Formula & Symmetry & Case & Theory & Remark & Result \\
\hline
AlN with 33.3% cation-site Sc doping in the layered-hexagonal (h-BN-type) phase, layers held planar & - & epitaxial constraint: wurtzite-phase (0001), biaxial strain -3%, single quasirandom configuration, Al32Sc16N48 & r2SCAN+rVV10 & - & crystal volume per cation-sublattice site 20.15 Å^3; c-to-a ratio 1.470; σin-plane, mean (+ tensile, − compressive) -47.5 GPa \\
monoclinic hafnium oxide & P21/c, No. 14 & interstitial hydrogen atom complexed with an interstitial hydrogen atom (H_i–H_i), total spin moment of 1 μB in the -1 charge state and 0 μB in the -2 charge state, with a metastable structure in the -1 charge state & HISS & one charge is never the lowest (negative U); it has rearranged away from the named sites; the pair isn't bound at some charges; such values missed their lab check & Eem^vert (e⁻ capture, initial q = -1) 1.03 eV; vertical optical ionization energy, electron to the conduction band, initial charge state -2 5.01 eV \\
hexagonal Pd2Si (palladium silicide) & P-62m, No. 189 & freestanding 0.9-nm-thick (0001)-oriented thin film, [11-20] transport at 300 K projected on atom-centered spheres, slab of 5 atomic layers, each face cut at a mixed Pd–Si layer 1.75 Å above the next such layer & r²SCAN & - & ballistic conductance projected onto layer 1 from the top (Pd + Si), normalized to the total 21.6 %; ballistic conductance projected onto layer 2 from the top (Pd + Si), normalized to the total 18.0 %; ballistic conductance projected onto layer 3 from the top (Pd + Si), normalized to the total 20.7 % \\
the reaction Mo(NH3)Br2* → MoBr2* + NH3* on Mo/N-terminated β-Mo2N(001) & - & - & rev-vdW-DF2 & this method puts whole depositions too far uphill; the program warned about an electronic state & ΔrE for separately adsorbed species -0.02 eV \\
monoclinic Al7InN8 & Cm, No. 8 & nitrogen-site arsenic (AsN), ordered compound, not a random alloy, Wyckoff site 2a, 4 × Al at d_avg = 1.94 Å & r2SCAN with HSE06 band edges & the host's gap may be too narrow & charge-state transition level (2+/+) referenced to the VBM 0.57 eV; charge-state transition level (2+/+) under the CBM 3.96 eV; charge-state transition level (+/0) referenced to the VBM 1.26 eV; charge-state transition level (+/0) under the CBM 3.27 eV \\
zinc-blende AlAs & F-43m & interstitial Cu, charge +1 & HSE06 (partly with r2SCAN force constants) + T-matrix & not checked against measurements; the defect's scattering is probably a little low; a weak resonance can come from the cell's size & phonon-scattering resonance frequency f_res 1.9 THz \\
anatase TiO2 (101) (bulk I41/amd, free-standing slab, 4 cation layers) & - & (2×1) cell, 2 NH3(ads)/39 Å² on each side & r2SCAN on r2SCAN+rVV10 geometries & not checked against measurements; these methods wrongly put other TiO2 phases below rutile & energy above the bulk rutile polymorph (P42/mnm) plus free NH3 at 0 K -67.1 meV per cation; E_rel of the parent bulk (ref. bulk rutile, P42/mnm) -42.5 meV per cation \\
nitrogen incorporated at one lattice site of the silicon plane that terminates the (112) surface of tetragonal WSi2 & - & N shifts off the site during geometry optimization & rev-vdW-DF2 & this method missed its lab check on pure metals & E_subst for N replacing Si, with μ(N) = E(NH3, gas) − (3/2)E(H2, gas) and μ(Si) = E(solid Si) per atom 1.25 eV; E_seg (vs. equivalent site 4.4 Å deep, negative when this site is preferred) -2.67 eV \\
gaseous TiF(OH) & - & name: fluoro(hydroxo)titanium & ωB97M-V without VV10//ωB97X-D3(BJ) & - & dipole moment 2.24 D \\
Mo(110), with half a layer of O in threefold hollows (2×1) & - & surface Mo atom (bonded to 2 O and 10 Mo, and to Cl of the adsorbate; 1.1 Å below the adsorbate-free surface's top heavy atom) beside reacted SiMe3Cl (split into C3H9Si (on O) and Cl (on Mo)), coverage 0.89 per nm² & r2SCAN+rVV10 & other products may be lower & minimum Mo–O bond length 2.06 Å; length of the longest molybdenum–oxygen bond 2.08 Å; shortest Mo–Mo bond length 2.70 Å; largest bond length d(Mo–Mo) 3.16 Å; d(Mo–Cl_ads) 2.59 Å \\
adsorbate-free W (110) facet & - & Cl atom (bonded to 3 W of the surface) of reacted AlMe2Cl (split into C2H6Al (on W) and Cl (on W)), adsorbed at an areal density of 0.88/nm² & r2SCAN ΔSCF on r2SCAN+rVV10 geometries & not checked against measurements; other products may be lower & core-level Cl 2p3/2 binding-energy shift (relative to Cl bonded to Al in gaseous AlMe2Cl, after adding the adsorbate-free surface's work function) -0.78 eV; initial-state part of the Cl 2p3/2 shift (relative to Cl bonded to Al in gaseous AlMe2Cl, after adding the adsorbate-free surface's work function) 2.64 eV; final-state (screening) part of the Cl 2p3/2 shift (relative to Cl bonded to Al in gaseous AlMe2Cl, after adding the adsorbate-free surface's work function) -3.42 eV \\
single copper adatom on Cu(111) under a 3% biaxial compressive strain & - & - & r2SCAN+rVV10 in VASP & not checked against measurements & hopping barrier along the easiest diffusion direction 0.042 eV \\
amorphous In-Ga-Zn-O (In:Ga:Zn = 3:1:2) & - & 12 Ga atoms, pristine, quenched model 1 & r²SCAN & not checked against measurements; a learned potential made the glass & initial-state σ(ΔEB) of Ga 1s across atoms 0.24 eV; most negative deviation of the initial-state gallium 1s binding energy from its mean -0.44 eV; largest positive deviation of the initial-state Ga 1s core-electron binding energy (CEBE) from its mean over the atoms 0.36 eV \\
gaseous O3 & - & name: ozone & ωB97M-V//ωB97X-D3(BJ) & - & oxygen 2p content of the orbital containing the added electron in the relaxed negative ion 99 %; r_rms (added-electron orbital, anion at its optimized geometry) 1.1 Å \\
GaP (gallium phosphide) & - & interstitial oxygen atom (O_i), -2 charge state, 1 × 10²⁰ defects per cm³, excluding phonon scattering by free carriers & HSE06 (partly with r2SCAN force constants) + T-matrix and Boltzmann transport & the same calculation in r2SCAN missed its lab check on dopants that give free carriers; the defect's scattering is probably a little low & lattice contribution to the thermal conductivity at 200 K 59.4 W m-1 K-1; lattice contribution to the thermal conductivity at 400 K 33.0 W m-1 K-1; lattice contribution to the thermal conductivity at 600 K 23.8 W m-1 K-1 \\
AlN(10-10), with one NH2 on each top Al and one H on each top N & - & band of the scissor of NH2 bonded to Al (one mode per cell) at the reacting site after the step N-H* + Hf(NEtMe)4 → N-Hf(NEtMe)3* + HNEtMe, 0.9 nm² cell & rev-vdW-DF2 & the product may have lower forms & harmonic normal-mode frequency 1520 cm⁻¹ \\
free-standing (110) slab of polar orthorhombic (Pca21) Hf0.5Zr0.5O2 with 8 cation layers & - & c-axis polarization, plane-by-plane Hf/Zr alternation, top and bottom each with 1 × (2 F in place of one O) per 37 Å² cell & r2SCAN+rVV10 & not checked against measurements & cation Bader charge averaged over cation layer 1 on both sides (layer 1 = outermost) 2.67 e; cation Bader charge averaged over cation layer 2 on both sides (layer 1 = outermost) 2.67 e; cation Bader charge averaged over cation layer 3 on both sides (layer 1 = outermost) 2.67 e; cation Bader charge averaged over cation layer 4 on both sides (layer 1 = outermost) 2.67 e \\
silanol-terminated SiO2 (α-cristobalite, (101) face) with 4.9 single ≡Si–OH sites per nm² & - & O atom (in C5MoO5; bonded to C) of the adsorbed product of the step Mo(CO)6 → Mo(CO)5* + CO, adsorbed at an areal density of 0.61/nm² & HSE06 ΔSCF on r2SCAN+rVV10 geometries & its lab check passed, but had no case like this; the product may have lower forms & O 1s core ionization energy (relative to the vacuum level of the surface with no adsorbate, calibrated using one experimental peak) 537.97 eV; O 1s relative binding energy (substrate line set to zero) 0.02 eV \\
gaseous pentamethylcyclopentadiene (C5Me5H) & - & C atom (bonded to 3 C; C-C 1.35 to 1.51 Å; one of 2 alike), free molecule & RPBE ΔSCF on r2SCAN+rVV10 geometries & - & C 1s binding energy (referenced to the vacuum level, calibrated to one measured line) 289.17 eV; C 1s core-level shift with respect to C bound to 4 H atoms in gaseous CH4 -1.67 eV \\
gas-phase reaction SnMe3(O2CH) → SnHMe3 + CO2 & - & - & transition-state theory on PBE0-D3(BJ) & not checked against measurements & decadic logarithm of k∞ in s⁻¹ at a temperature of 200 °C -4.0; decadic logarithm of k∞ in s⁻¹ at a temperature of 300 °C -1.0; decadic logarithm of k∞ in s⁻¹ at a temperature of 400 °C 1.1 \\
the reaction C2H4* → 2 CH2* on Si-terminated Mo5Si3(110) & - & - & RPBE//rev-vdW-DF2 & not checked against measurements & ΔrE for separately adsorbed species 0.33 eV \\
amorphous In-Ga-Zn oxide (In:Ga:Zn = 2:1:1) & - & O atom (bonded to 1 In and 3 Zn; 3.11 Å from the defect) at interstitial H (charge +1; as a hydroxyl; nearest metals Ga at 2.5 Å, Zn at 2.6 Å, In at 2.7 Å, Zn at 2.8 Å and In at 3.0 Å) & r²SCAN & not checked against measurements; a learned potential made the glass; includes a lasting rearrangement of the glass; without the cell's charged background, about 0.2 eV higher per unit of positive charge; with the core hole its sign may differ & initial-state O 1s core-level binding energy shift relative to the O average in the defect-free film 0.14 eV; O 1s binding energy shift without final-state effects, relative to the same atom in the absence of the defect -0.03 eV \\
tetragonal GeSi3 & P-4m2, No. 115 & silicon-site boron (BSi), at the 1c lattice site of an ordered alloy, with 4 silicon neighbours averaging 2.36 Å from the site, grown to favour this defect most, with boron at a chemical potential of -0.06 eV and silicon at 0 eV, taking the pure elements as zero & r2SCAN with HSE06 band edges + a hydrogenic model with r2SCAN's band mass & not checked against measurements & formation energy at the VBM for charge state 0 1.17 eV \\
ionizing collision of an electron with a free P(O)H2 molecule producing PH2 + O⁺ + 2e & - & - & ωB97M-V//ωB97X-D3(BJ) & not checked against measurements & thermochemical threshold at 0 K 18.40 eV \\